{"formula": "IrPdAl2", "sg": "P4/mmm", "xc": "r2SCAN meta-GGA", "colour CIELAB (L*)": 74, "colour CIELAB (a*)": 3, "colour CIELAB (b*)": 16, "colour CIELAB (C*)": 16}
{"formula": "Mg4Pt7Si6", "sg": "Im-3m", "xc": "r2SCAN meta-GGA", "colour CIELAB (L*)": 78, "colour CIELAB (a*)": 1, "colour CIELAB (b*)": 0.00, "colour CIELAB (C*)": 1}
{"formula": "Ge₁₀La₇Li₈", "sg": "Cmmm", "xc": "r2SCAN meta-GGA", "colour CIELAB (L*)": 73, "colour CIELAB (a*)": 0.00, "colour CIELAB (b*)": 0.00, "colour CIELAB (C*)": 0.00}
{"formula": "Pd3InO6", "sg": "Cmmm", "xc": "r2SCAN meta-GGA", "colour CIELAB (L*)": 69, "colour CIELAB (a*)": -2, "colour CIELAB (b*)": 3, "colour CIELAB (C*)": 3}